DFT results

At the GGA-PBE level, a (010)-cut slab of TiPtSi₂ (~9 Å thick, indexed on the ordered crystal's axes, outermost Si replaced by Al) shows a mean nearest-neighbour distance of 2.453 Å, a vertical distance between the top and bottom atoms of 9.263 Å and a minimum distance d_min from a substitution site to any atom in the rest of the slab of 2.560 Å.